Task: estimate the r²SCAN result for a P interstitial defect in tetragonal TiAlN2 (space group I41/amd) (most stable site, P takes a site of N and pushes that atom out, P next to 3 Al and 3 Ti and 2 N, host N displaced off the lattice sites).
Answer: shortest P-Al distance 2.22 Å, shortest P-Ti distance 2.25 Å, shortest P-N distance 2.87 Å and distance of P from the nearest ideal N site (a vacated one) 0.09 Å